formula	space group	case	method	remark	result
trigonal Ni9AgAu2C3	P-3m1, trigonal	-	DFT-r2SCAN	-	magnetic moment 0.2 μ_B/atom
Ta2Sn3S2Se8	P3m1	N substituting for S (next to 3 Ta), 1 in 6	r2SCAN+D3(BJ)	-	density of electronic states g(E) within roughly 0.4 eV on either side of the Fermi level 0.308 states/eV per atom
CaCu2SiS4	I-42m	Pd substituting for Cu, 1 in 8	mBEEF	-	total spin moment m_s of the cell 1 μB; largest on-site spin moment 0.494 μB
Ta4Ru3Al	P4/mmm	(110) surface, 8.5 Å film	HSEsol	-	work function Φ 4.6 eV
tetragonal Ti2Si(100) surface	I4/mcm, tetragonal	slab thickness = 9.1 Å	DFT-r2SCAN	-	calculated band gap 0.0 eV
tetragonal Ti4Rh2Pt2Cu3AgAl4	I-42m, tetragonal	-	DFT-HSE06	-	calculated band gap 0.0 eV
monoclinic Pt7Ag5	P2/m, monoclinic	neutral Ag-on-Pt antisite (Ag(Pt)) (next to 5 Ag and 7 Pt), supercell of 24 atoms	r2SCAN+SOC	-	density of electronic states g(E) within roughly 0.4 eV on either side of the Fermi level 0.700 states/eV per atom
monoclinic ordered GeS0.25Se0.75	P2_1/m, monoclinic	two-dimensional (2D) nanosheet, 1-layer slab	DFT-HSE06	-	electron band mass 0.18 m_e
powellite (CaMoO4)	-	Si incorporated on the O sublattice (Si(O)), 1 out of 16	DFT-PBEsol	doubtful: the cell isn't fully relaxed	total spin moment m_s of the cell 2 μB; largest on-site spin moment 0.377 μB
NaScGe2O6	C2/c	(001) surface, 5.3 Å film	MACE-MPA-0 (machine-learned potential)	-	surface energy γ 1.1 J m⁻²
monoclinic BaTiO3	Pm, monoclinic	neutral O vacancy (V(O)) (next to 2 Ti), supercell of 30 atoms	DFT-PBEsol	doubtful: the moment doesn't fit the electron count, so bands are partly filled on this k-mesh	total spin moment m_s of the cell 1.378 μB; largest on-site spin moment 0.164 μB
tetragonal BaZn2AlSn(100) surface	I4mm, tetragonal	slab thickness = 6.9 Å	r2SCAN+D3(BJ)+SOC	-	surface energy γ 1.0 J m⁻²
rhombohedral Ti2WNb2C5	R3m, rhombohedral	neutral C vacancy (V(C)) (next to 3 Nb and 3 Ti), supercell size: 40 atoms, reference: pure elements	DFT-HSE06	doubtful: it includes the strain energy of another functional's geometry	formation energy 0.6 eV
tetragonal Mo4Cr5(110) surface	I4/mmm, tetragonal	slab thickness = 6.3 Å	HSEsol	doubtful: it includes the strain energy of another functional's geometry	surface energy γ 3.5 J m⁻²
InGa3P2Sb2	P-4m2	B substituting for Ga (next to 4 Sb), 1 in 12	SevenNet-0 (machine-learned potential)	-	substitution energy 1.5 eV
monoclinic TaS4	C2/c, monoclinic	I incorporated on the S sublattice (I(S)) (site 4 of 4), 1 out of 32	MS1	doubtful: it includes the strain energy of another functional's geometry	substitution energy 0.3 eV
CsCl-type NpTe	-	-	rVV10	-	magnetic moment 2.5 μ_B/atom
tetragonal VFe4Pt5(110) surface	P4/mmm, tetragonal	slab thickness = 7.6 Å	optB88-vdW	doubtful	work function Φ 4.7 eV
Zr6RhAs2	P31m	-	HSEsol	-	density of electronic states g(E) within roughly 0.4 eV on either side of the Fermi level 0.598 states/eV per atom
hexagonal Mg3Y3IrZn2	P-62m, hexagonal	-	DFT-r2SCAN	-	density of electronic states g(E) within roughly 0.2 eV on either side of the Fermi level 1.047 states/eV per atom
Hf6FeTe2	P31m	P substituting for Te, 1 in 6	DFT-r2SCAN	-	substitution energy -1.4 eV
rutile VO2	P4_2/mnm, tetragonal	-	DFT-PBEsol	-	density of electronic states g(E) within roughly 0.4 eV on either side of the Fermi level 0.541 states/eV per atom; spin polarization P close to the Fermi level 69.59 %; largest on-site spin moment 0.861 μB
monoclinic La2PdIn2(010) surface	C2/m, monoclinic	slab thickness = 6.0 Å	DFT-r2SCAN	-	work function Φ 3.1 eV
monoclinic NiSe2O5	C2/c, monoclinic	neutral O vacancy (V(O)) (site 1 of 3), supercell of 32 atoms	DFT-PBEsol	-	total spin moment m_s of the cell 0.000 μB; largest on-site spin moment 1.535 μB